Calculated properties

Task: estimate the r2SCAN+U result for vanadium tungsten oxide (V2WO6) (P42/mnm).
Answer: net spin moment 0.00 μ_B/atom

Q: What does DFT (r2SCAN) give for scandium tungsten nitride (Sc3WN5) (P1)?
A: The net spin moment is 0.00 μ_B/atom.

Task: estimate the r2SCAN+U result for sodium magnesium nickel oxide (NaMg5Ni2O8) (R-3m) (remark: the magnetic order is undecided).
Answer: net spin moment 0.00 μ_B/atom

Task: estimate the DFT (r2SCAN) result for cobalt aluminum silicide (Co6AlSi) (P4/mmm).
Answer: net spin moment 1.13 μ_B/atom

Task: estimate the DFT (r2SCAN) result for tantalum silicide (Ta3Si2) (P4/mbm).
Answer: net spin moment 0.00 μ_B/atom

Q: What does hybrid DFT (HSE06) give for Co2O4Si (I-42d)?
A: The net spin moment is 0.00 μ_B/atom.

Task: estimate the DFT (PBEsol) result for Sr7LaGe2V6O24 (R-3m) (remark: the magnetic order is undecided).
Answer: net spin moment 0.00 μ_B/atom

Q: What does r2SCAN+rVV10 give for zinc aluminum tantalum sulfide (ZnAl2TaS6) (P-1)?
A: The net spin moment is 0.00 μ_B/atom.

Q: What does DFT (r2SCAN) give for TaRe2Si (Fm-3m)?
A: The net spin moment is 0.00 μ_B/atom.

Q: What does r2SCAN+rVV10 give for scandium titanium manganese phosphide (Sc3TiMnP5) (P4/nmm)?
A: The net spin moment is 0.00 μ_B/atom.

Task: estimate the DFT (r2SCAN) result for C2N2OSi4 (Pnma).
Answer: net spin moment 0.00 μ_B/atom

Q: What does r2SCAN+U+rVV10 give for NiW2O7 (Cc)?
A: The net spin moment is 0.00 μ_B/atom.

Task: estimate the r2SCAN+rVV10 result for AgAsInO5 (P212121).
Answer: net spin moment 0.00 μ_B/atom

Task: estimate the DFT (r2SCAN) result for nickel palladium telluride (NiPd5Te) (P4/mmm).
Answer: net spin moment 0.00 μ_B/atom

Task: estimate the DFT (r2SCAN) result for Mn2MoF7 (C2).
Answer: net spin moment 0.00 μ_B/atom

Task: estimate the r2SCAN+rVV10 result for PdCu2Bi intermetallic (C2/m).
Answer: net spin moment 0.00 μ_B/atom

Task: estimate the DFT (PBEsol) result for Ge2Ru6SnTi2V (I4/mmm) (remark: the magnetic order is undecided).
Answer: net spin moment 0.00 μ_B/atom

Q: What does DFT (r2SCAN) give for La3Fe2Si4 (Amm2) (remark: the magnetic order is undecided)?
A: The net spin moment is 0.00 μ_B/atom.

Task: estimate the DFT (r2SCAN) result for silver copper palladium oxide (AgCuPdO2) (P2).
Answer: net spin moment 0.00 μ_B/atom

Task: estimate the r2SCAN+rVV10 result for rhodium titanium sulfide (RhTiS3) (R-3).
Answer: net spin moment 0.00 μ_B/atom

Q: What does r2SCAN+rVV10 give for TlPb2BiO4 (Pmn21)?
A: The net spin moment is 0.00 μ_B/atom.

Q: What does r2SCAN+U give for sodium cobalt oxide (Na6Co2O5) (P42/mnm)?
A: The net spin moment is 0.00 μ_B/atom.

Task: estimate the DFT (r2SCAN) result for Fe6Zn (P4/nmm).
Answer: net spin moment 0.00 μ_B/atom

Task: estimate the r2SCAN+U result for CuScF6 (Cm).
Answer: net spin moment 0.00 μ_B/atom

Task: estimate the DFT (r2SCAN) result for rocksalt CPd.
Answer: net spin moment 0.00 μ_B/atom

Task: estimate the DFT (r2SCAN) result for calcium yttrium silver oxide (CaY2Ag2O5) (Pmmn).
Answer: net spin moment 0.00 μ_B/atom

Task: estimate the DFT (r2SCAN) result for magnesium tin oxide (Mg3SnO5) (Cmcm).
Answer: net spin moment 0.00 μ_B/atom

Q: What does r2SCAN+rVV10 give for 2H-GaSb?
A: The net spin moment is 0.00 μ_B/atom.

Q: What does r2SCAN+rVV10 give for CuSnO3 (Ibca)?
A: The net spin moment is 0.00 μ_B/atom.

Q: What does hybrid DFT (HSE06) give for barium protactinium vanadium oxide (Ba2PaVO6) (Fm-3m)?
A: The net spin moment is 0.00 μ_B/atom.

Task: estimate the r2SCAN+U result for LiNiAl2O4 (C2/m).
Answer: net spin moment 0.00 μ_B/atom

Q: What does r2SCAN+rVV10 give for nickel copper carbide (Ni2CuC2) (R-3m) (remark: the magnetic order is undecided)?
A: The net spin moment is 0.00 μ_B/atom.